Q: What does LAK on r2SCAN geometries give for an In atom (bonded to 6 O; 2.65 Å from the defect) at interstitial H (charge -1; as a hydroxyl; nearest metals In at 2.6 Å, In at 3.0 Å, In at 3.0 Å, In at 3.3 Å and In at 3.3 Å) in amorphous In-Zn oxide (In:Zn = 5:1) (remark: such values missed their lab check, which had only other elements; a learned potential made the glass; the structure isn't a minimum in HSE06; it may ionize in a larger cell; metals trap two of the electrons, and in HSE06 such forms are almost never as stable as charge +1; includes a lasting rearrangement of the glass)?
A: The C_Q(¹¹⁵In) is 82 MHz.

Q: What does r2SCAN with semicore states give for an In atom (bonded to 5 O at 2.01 to 2.50 Å) in amorphous In-Ga-Zn-O (In:Ga:Zn = 5:1:3) (defect-free, melt-quenched sample 5) (remark: such values missed their lab check, which had only other elements; a learned potential made the glass)?
A: The C_Q(¹¹⁵In) is 341 MHz.